α-cristobalite SiO2(101) with 4.9 single silanols per nm², reaction O-WF5* + HCOOH → O-WF4(O2CH)* + HF (co-reactant's ligand exchange; following O-H* + WF6 → O-WF5* + HF; the grafted W is bonded to one O of the surface), 1.63 nm² cell by RPBE//r²SCAN+rVV10 (remark: r2SCAN+rVV10 missed its lab check on barriers; a higher saddle may lie on the way) -> activation energy Ea measured from the adsorbed state 1.35 eV, barrier height measured from the separated reactants 1.02 eV, activation barrier for the reverse reaction, starting from the adsorbed products 0.71 eV, overall energy barrier including desorption (largest rise from any state to a subsequent one) 1.35 eV
diamond (110) face with all other surface sites capped by H atoms, reaction PH3(g) → PH2* + H* (dissociative adsorption) at two bonded surface atoms (bare C and bare C), surface supercell of 1.07 nm² by RPBE//r²SCAN+rVV10 (remark: r2SCAN+rVV10 missed its lab check on barriers) -> Ea from the adsorbed state 0.41 eV, ETS − E(separated reactants) 0.50 eV, reverse reaction barrier 1.97 eV, overall kinetic barrier (largest cumulative energy climb between any state and a later one) 0.50 eV
Si(100)-(2×1):Cl with one Cl per dimer atom, etch step (*Si)2(*SiCl)SiCl + H2O(g) + H2O(g) → (*Si)2(*SiCl)Si(OH) + HCl(g) + H2O(g) (H2O replacing Cl, with a second H2O as the proton's relay), in-plane cell area of 1.18 nm² by HSE06-D3(BJ)//r²SCAN+rVV10 with a CCSD(T) cluster correction (remark: r2SCAN+rVV10 missed its lab check on barriers) -> activation energy relative to the start of the reaction path 0.38 eV
hydroxylated m-HfO2(-111) with 2.3 terminal and 2.3 bridging OH per nm², reaction O-H* + ZnCl2 → O-ZnCl* + HCl (first ligand exchange), simulation cell of area 1.31 nm² by rev-vdW-DF2//r²SCAN+rVV10 (remark: r2SCAN+rVV10 missed its lab check on barriers) -> activation energy Ea measured from the adsorbed state 2.11 eV, barrier height measured from the separated reactants -0.01 eV, activation barrier for the reverse reaction, starting from the adsorbed products 0.09 eV
Ge(100)-(2×1), with one OH and one H on each dimer, and every OH on the same side of the row, reaction O-H* + AlMe3 → O-AlMe2* + CH4 (first ligand exchange), 1.28 nm² cell by ωB97M-V//r²SCAN+rVV10 (remark: r2SCAN+rVV10 missed its lab check on barriers) -> Ea from the adsorbed state 1.02 eV, ETS − E(separated reactants) -0.51 eV, Ea,rev (from adsorbed products) 2.16 eV
a-GeSe2, reaction Se-Se + H2S → Se-SH + H-Se of one molecule with one Se-Se bond, at one 2.34 Å bond picked for a low transition state and for a low product, with the attacked Se bonded to 1 Se and 1 Ge, and the leaving Se to 1 Se and 1 Ge at an angle of 101° to the bond by r²SCAN+rVV10 (remark: barely checked against measurements; a learned potential made the glass; other bonds change too; probably about 0.2 eV too low, to judge by coupled cluster on molecules; a higher saddle may lie on the way) -> ETS − E(lowest state of the molecule beside the bond) 1.20 eV
a-Al2O3 surface, F surface density 7.2 nm⁻², ligand transfer F* + GaCl3 → Cl* + GaFCl2, which hands Cl to a top Al atom (originally bonded to 2 O and 2 F), cell area 1.11 nm² by HSE06-D3(BJ)//r²SCAN+rVV10 (remark: r2SCAN+rVV10 missed its lab check on barriers; a higher saddle may lie on the way; a lower path may exist; one patch of a glass that a learned potential made; the surface is metastable, as it has a lower form) -> Ea from the adsorbed state 1.10 eV, ETS − E_separated reactants -0.49 eV, reverse activation barrier relative to the adsorbed products 0.03 eV, overall barrier including desorption (largest rise from any state to a later one) 2.14 eV
otherwise H-covered Si(001)-2×1, reaction GeCl3* + H* → GeCl2* + HCl(g) (elimination from an adsorbed fragment; the group's Cl leaves with the other site's H) at neighbouring atoms of two dimers in one row (Ge-GeCl3 and Ge-H), 2.36 nm² cell by HSE06-D3(BJ)//r²SCAN+rVV10 (remark: not checked against measurements) -> Ea 2.28 eV
β-Si3N4(0001) with 6.0 NH2 and 6.0 NH per nm², reaction N-SiH2(NEt2)* + NH2 → N-SiH2(NH2)* + NEt2 (ligand's substitution by a radical; following N-H* + SiH2(NEt2)2 → N-SiH2(NEt2)* + HNEt2; the grafted Si is bonded to one NH of the surface), 1.50 nm² cell by HSE06-D3(BJ)//r²SCAN+rVV10 with a CCSD(T) cluster correction (remark: not checked against measurements) -> activation energy from the start of the reaction path 0.37 eV, ETS − E(separated reactants) 0.09 eV, Ea,rev (from adsorbed products) 0.81 eV, overall energy barrier including desorption (largest rise from any state to a later one) 0.37 eV
bare GaN(10-10) surface, reaction SiH2Cl2(g) → SiH2Cl* + Cl* (dissociative adsorption; SiH2Cl goes to the Ga atom and Cl to the N atom) at two top atoms that face each other across a trough (bare Ga and bare N), surface supercell of 1.32 nm² by r²SCAN+rVV10 (remark: this method missed its lab check on barriers; a lower path may exist) -> Ea from the adsorbed state 2.76 eV, ETS − E(separated reactants) 2.01 eV, reverse reaction barrier 0.95 eV, overall kinetic barrier (largest cumulative energy climb between any state and a later one) 2.76 eV